DFT results

PBE gives Nb3VC3Si [P3m1] (-1% uniaxial strain along [1-100]) a density of electronic states g(E) within roughly 0.4 eV on either side of the Fermi level of 0.504 states/eV per atom, a ΔE vs. the undeformed cell of 1.136 meV per atom and a uniaxial stress (tension positive) of -2.915 GPa.
PBE predicts that γ′-CFe₄ (spins alternating (111) planes) has a density of electronic states g(E) within roughly 0.4 eV on either side of the Fermi level of 1.273 states/eV per atom, a largest on-site spin moment of 3.021 Bohr magnetons and an energy relative to the ferromagnetically initialized state of 116.5 meV per Fe atom.
PBE gives Ta2Nb2TiWN6 [P-6] a density of electronic states g(E) within roughly 0.4 eV on either side of the Fermi level of 0.141 states/eV per atom.
PBEsol gives ordered W₀.₃₇₅Mo₀.₆₂₅N [P6̄m2] (-2.25% biaxial strain in the (0001) plane, other dimensions held) a density of electronic states g(E) within roughly 0.4 eV on either side of the Fermi level of 0.368 states/eV per atom, a ΔE vs. the undeformed cell of 30.67 meV per atom and an avg. in-plane stress (+ = tension) of -22.82 GPa.